Computed values

r²SCAN, without spin-orbit coupling, over all directions predicts that Cs3K(TeO3)2 [P321] has a conduction-band effective mass of 1.88 m₀. r2SCAN gives SnGeSiO<sub>6</sub> [P4<sub>2</sub>nm, #102] a conduction-band effective mass of 0.31 m₀. r²SCAN+rVV10 predicts that InAsO4 [Pbcn] has a conduction-band effective mass of 0.25 m₀. r²SCAN+rVV10 predicts that ordered Ge<sub>0.875</sub>Si<sub>0.125</sub>O<sub>2</sub> [Cmmm, #65] has a conduction-band effective mass of 0.30 m₀. HSE06 with spin-orbit coupling where it matters, over all directions predicts that Ag<sub>8</sub>PbMg<sub>16</sub>CdGa<sub>6</sub>S<sub>32</sub> [P-42m, #111] (carriers: electrons) has a conduction-band effective mass of 1.82 m₀. r²SCAN, without spin-orbit coupling, over all directions gives MgZnO2 [I41/amd] a conduction-band effective mass of 0.31 m₀. r²SCAN, without spin-orbit coupling, over all directions predicts that ordered Mg<sub>0.5</sub>Zn<sub>0.5</sub>S [I-42d, #122] has a conduction-band effective mass of 0.25 m₀. HSE06 with spin-orbit coupling where it matters, over all directions predicts that Mg4Sb2O9 [P-3c1] (carriers: electrons) has a conduction-band effective mass of 0.37 m₀. r²SCAN, without spin-orbit coupling, over all directions predicts that Ag<sub>32</sub>Cu<sub>15</sub>Ge<sub>2</sub>O<sub>4</sub>(PO<sub>4</sub>)<sub>15</sub> [P1, #1] has a conduction-band effective mass of 1.94 m₀. r²SCAN+rVV10 predicts that InGeAsO<sub>6</sub> [P321, #150] has a conduction-band effective mass of 0.25 m₀. r²SCAN+rVV10, without spin-orbit coupling, over all directions gives SiBAsO<sub>6</sub> [P2<sub>1</sub>, #4] a conduction-band effective mass of 0.82 m₀. r²SCAN+rVV10, without spin-orbit coupling, over all directions gives gallium sesquisulfide [Imm2, #44] a conduction-band effective mass of 0.49 m₀. HSE06 with spin-orbit coupling where it matters, over all directions predicts that ZnSO4 [Cmcm] has a conduction-band effective mass of 0.45 m₀. HSE06 with spin-orbit coupling where it matters, over all directions gives Ca<sub>7</sub>MgMn<sub>15</sub>BeP<sub>16</sub> [P1, #1] (carriers: electrons) (remark: without spin-orbit coupling) a conduction-band effective mass of 0.75 m₀. r2SCAN gives Cd<sub>3</sub>B<sub>4</sub>O<sub>9</sub> [Cmm2, #35] a conduction-band effective mass of 0.44 m₀. r²SCAN, without spin-orbit coupling, over all directions predicts that Mg2C3 [Pnnm] has a conduction-band effective mass of 0.56 m₀.